Simulation summary

[r2SCAN with spin-orbit coupling] rhombohedral Ag3BrTe (space group R3): fraction of the CBM spin texture along a single axis (r2SCAN) = 50 %, r²SCAN spin-splitting energy ΔE at the CBM = 58 meV, single-axis spin fraction at the valence band edge in r²SCAN = 100 %, VBM spin splitting (r2SCAN) = 83 meV, Rashba parameter at the conduction band minimum (r2SCAN) = 0.71 eV Å
[DFT-PBE] orthorhombic CNbO4 (space group Cmm2): ΔHf = -2.01 eV/atom
[DFT (LDA)] cubic CSc3Zn (space group Pm-3m): largest atom-resolved magnetic moment = 0.13 μB, μ0M = 0.12 T, absolute value of the spin polarization at EF = 48 %, energy of the lowest non-ferromagnetic order relative to the ferromagnetic state = 5 meV per magnetic atom
[DFT-r2SCAN] Li2HgOF2 (space group Cmc21): calculated Eg (direct) = 3.57 eV
[DFT-r2SCAN] KAcSnS4 (space group P21): ΔHf = -1.50 eV/atom
[DFT-r2SCAN] tetragonal Al2CuLi (space group P4/mmm): ΔHf = -0.14 eV/atom
[r2SCAN+rVV10] orthorhombic KPdRbTe2 (space group Imm2): lowest optical phonon frequency at Γ = 46 cm⁻¹, highest phonon frequency at Γ with the non-analytical term correction = 203 cm⁻¹
[DFT-r2SCAN] tetragonal Ge3RhSr (space group I4mm): ΔHf = -0.60 eV/atom
[r2SCAN+rVV10] tetragonal HfIn2SiTe (space group P4/nmm): ΔHf = -0.45 eV/atom
[r2SCAN+rVV10] monoclinic trisulfur dichloride (S3Cl2) (space group C2): magnetic moment per atom = 0.00 Bohr magnetons per atom
[DFT-HSE06] tetragonal PbS2Sr (space group P4/mmm): calculated Eg (direct) = 1.39 eV, calculated SOC-corrected band gap = 0.66 eV
[optB86b-vdW] rhombohedral O3PbTl4 (space group R-3m): ΔHf = -0.74 eV/atom
[DFT-r2SCAN] trigonal BiCu2S4Y (space group P3m1): mean sound velocity (Debye average) = 2.70 km/s, max. P-wave velocity VP over all directions = 5.00 km/s, slowest speed of sound in any crystal direction = 1.91 km/s, characteristic acoustic impedance of the polycrystalline material = 25.7 MRayl, Cahill minimum thermal conductivity κ_min at room temperature = 0.65 W m⁻¹ K⁻¹
[r2SCAN+rVV10] rhombohedral BeK4Sb2 (space group R-3m): mean atomic volume = 39.7 A^3/atom
[DFT-r2SCAN] cubic gallium(III) arsenide: calculated density = 5.28 g cm⁻³, formation energy with respect to competing phases = -454 meV/atom, cohesive energy per atom = 3.31 eV/atom [measured: density 5.32 g/cm³ (cubic, 298 K), cohesive energy 3.26 eV per atom (bulk 3D crystal)]
[DFT-r2SCAN] hexagonal KPSr (space group P-62m): mean atomic volume = 31.4 A^3/atom
[DFT-r2SCAN] rhombohedral Bi2Cs2O6Zr (space group R-3): magnetic moment per atom = 0.00 Bohr magnetons per atom
[DFT-r2SCAN] cubic AuYb (space group Pm-3m): ΔHf = -0.92 eV/atom
[Boltzmann equation in r2SCAN] tetragonal CeO4Th (space group P4/mmm), temperature: 600: average κL (r2SCAN, 600 K) = 5.1 W m⁻¹ K⁻¹, lowest directional κL at 600 K (r2SCAN, phonon BTE) = 4.56 W m⁻¹ K⁻¹, lattice thermal conductivity anisotropy ratio κ_max/κ_min at 600 K (BTE, r2SCAN) = 1.19, mean relative phonon linewidth at 600 K (BTE, r2SCAN) = 5.3 %, wave-like tunneling fraction of the lattice thermal conductivity at 600 K from the Boltzmann transport equation with r2SCAN = 10 %
[r2SCAN+rVV10] rhombohedral BrOTb (space group R-3m): mean atomic volume = 21.0 A^3/atom
[r2SCAN+rVV10] monoclinic GeO3Ra (space group C2/c): calculated energy gap = 3.91 eV
[r2SCAN+rVV10, for the best-conducting or the mean polarisation] Cs4PtAu3 (space group P-3m1): lowest plasmon excitation energy (polarization-averaged or polarized along the best-conducting direction) = 4.48 eV
[DFT-HSE06] In2(CN2)3 (space group C2/m): calculated energy gap = 3.51 eV
[r2SCAN+rVV10] monoclinic Br6Cs4Pd3Se2 (space group C2/m): mean atomic volume = 34.6 A^3/atom
[DFT-HSE06] monoclinic CaLu2Te4 (space group P2/m): calculated energy gap = 1.22 eV
[G₀W₀@r2SCAN, before the exciton] CsKO (space group P4/nmm): calculated QP gap Eg (G₀W₀, no e–h interaction) = 3.41 eV
[r2SCAN, averaged at 300 K] rhombohedral magnesium orthotellurate (Mg3TeO6) (space group R-3): average effective mass of holes = 6.53 m_0
[r2SCAN with independent particles and HSE06's gap, at long wavelengths] CaAc2HfS6 (space group P21/c): Δn(ω→0) in the IPA = 0.043, n(0) (IPA) = 2.43
[a calculation of effective masses (r2SCAN on HSE06+D3's structure, without spin-orbit coupling)] orthorhombic GaISe (space group Pmn2_1): lowest hole effective mass in any crystal direction = 0.30 m_0, highest hole effective mass in any crystal direction = 6.80 m_0, energy separation to the next band at the valence band maximum = 0.56 eV, minimum CB to CB+1 separation ΔE_min around the CBM = 0.38 eV, minimum energy spacing between the highest and second-highest valence bands near the band edge = 0.44 eV
[DFT-r2SCAN] hexagonal CuO2Rh (space group P6_3/mmc): calculated density = 7.00 g cm⁻³, formation energy with respect to competing phases = -48 meV/atom
[DFT-HSE06] rhombohedral BiBr6Y (space group R3): calculated Eg (direct) = 4.59 eV
[phonons alone in r2SCAN, at 300 K] cubic In3Th (space group Pm-3m): electron mean free path at room temperature = 12.5 nm